DFT results

DFT-r2SCAN gives Pt$_{3}$PdGe$_{4}$ (Pm, no. 6) (uniaxial strain ε = -2% along [010]) a longest Pd–neighbour distance in the first coordination sphere of 2.992 Å and a mean transverse normal strain of 0.710 %.